DFT results

Crystal	Space group	Case	Method	Remark	Result
H/Si(110) (H-capped everywhere but the reacting site)	-	band of the Si-Cl stretch of Cl bonded to Si (one mode per cell) at the reacting site after the step SiH2Cl2(g) → SiH2Cl* + Cl* (at two bonded surface atoms (bare Ge and bare Ge)), cell area 1.3 nm²	DFT (PBEsol)	the product may have lower forms	harmonic wavenumber 525 cm-1
(2×1)-reconstructed Ge(100) surface with each dimer capped by one OH and one H and all OH on the same side of the row	-	band of the bend of GeH bonded to three Ge (the lower in wavenumber of 2 such; one mode per cell) at the reacting site after the step O-H* + Hf(NMe2)4 → O-Hf(NMe2)3* + HNMe2, cell area 1.3 nm²	rev-vdW-DF2	the product may have lower forms	harmonic wavenumber 494 cm-1
gaseous NH2Br⁻	-	doublet, in loosely held pieces, anion of: bromoamine	ωB97X-D3(BJ)	-	harmonic wavenumber (mode 1 of 6 in ascending order) 131 cm-1; harmonic wavenumber (mode 2 of 6 in ascending order) 216 cm-1; harmonic wavenumber (mode 3 of 6 in ascending order) 413 cm-1; harmonic wavenumber (mode 4 of 6 in ascending order) 1572 cm-1; harmonic wavenumber (mode 5 of 6 in ascending order) 3309 cm-1; harmonic wavenumber (mode 6 of 6 in ascending order) 3445 cm-1
amorphous SiO2 surface with 4.1 OH groups per nm²	-	band of the Hf-Cl stretch of Cl bonded to Hf (one mode per cell) at the reacting site before the step O-H* + (O)2HfCl2* → (O)3HfCl* + HCl (earlier: HfCl4 binds at O-H and loses Cl as HCl, then the grafted group loses Cl as HCl to another O-H), cell area 1.5 nm²	DFT (PBEsol)	such values missed their lab check in r2SCAN+rVV10; one small patch, and a learned potential made the glass; less sure, as it couples to atoms that were held	harmonic wavenumber 393 cm-1
4H-SiC	P63mc	Be on Si's site next to interstitial O, 4H polytype, charge -2, Cs symmetry, local vibrational mode: the 5th highest of 5, in a phonon gap	r2SCAN meta-GGA	its lab check passed, but had no case like this	harmonic wavenumber 671 cm-1
(0001) face of beta-Si3N4 carrying 6.0 NH2 sites and 6.0 NH sites per nm²	-	band of the skeletal bend at N bonded to two C and Si (mixed with the skeletal bend at Si bonded to C and three N; one mode per cell) at the reacting site after the step N-H* + SiMe2(NMe2)2 → N-SiMe(NMe2)2* + CH4, cell area 1.5 nm²	rev-vdW-DF2	such values missed their lab check in r2SCAN+rVV10; the product may have lower forms	harmonic wavenumber 336 cm-1
AlN(10-10) with NH2 and H coadsorbed one per site on all first-layer Al and N atoms respectively	-	band of the bend of NH bonded to three Al (the lower in wavenumber of 2 such; one mode per cell) at the reacting site after the step N-H* + MoO2Cl2 → N-MoO2Cl* + HCl, cell area 0.9 nm²	rev-vdW-DF2	the product may have lower forms	harmonic wavenumber 954 cm-1
monoclinic hafnium dioxide	-	Si_Hf–Si_Hf pair, charge 0, C1 symmetry, local vibrational mode: the 2nd highest of 2, mainly a stretch of O-Si	RPBE at r2SCAN's lattice	its lab check passed, but had no case like this; may lie within the host's longitudinal optical band	harmonic wavenumber 847 cm-1
hydroxylated alpha-Al2O3 (0001) carrying 15.3 × 10¹⁴ bridging OH/cm²	-	loss peak (mostly the O-H stretch of OH bonded to two Al; the higher in wavenumber of 2 such) in the infrared difference spectrum (after less before, reacting groups only, field normal to the surface, 20 cm-1 line width) of the step O-H* + SiMe3(NMe2) → O-SiMe3* + HNMe2, cell area 1.4 nm²	r2SCAN+rVV10	such values missed their lab check in r2SCAN+rVV10; the product may have lower forms	harmonic wavenumber 3864 cm-1
InGaZnO4	P2/m	interstitial N, Ga and Zn ordered in rows, charge +3, C1 symmetry, local vibrational mode: the 2nd highest of 3 found about its light atoms, mainly a stretch of O-N	RPBE at r2SCAN's lattice	its lab check passed, but had no case like this; further local modes may be missing	harmonic wavenumber 1144 cm-1
c-indium sesquioxide	-	N_i, charge +3, C2 symmetry, local vibrational mode: the highest of 3	RPBE at r2SCAN's lattice	its lab check passed, but had no case like this	harmonic wavenumber 1189 cm-1
gaseous AlCl(OH)⁻	-	singlet, anion of: chloro(hydroxo)aluminium	ωB97X-D3(BJ)	-	harmonic wavenumber (mode 1 of 6 in ascending order) 206 cm-1; harmonic wavenumber (mode 2 of 6 in ascending order) 296 cm-1; harmonic wavenumber (mode 3 of 6 in ascending order) 442 cm-1; harmonic wavenumber (mode 4 of 6 in ascending order) 683 cm-1; harmonic wavenumber (mode 5 of 6 in ascending order) 735 cm-1; harmonic wavenumber (mode 6 of 6 in ascending order) 3877 cm-1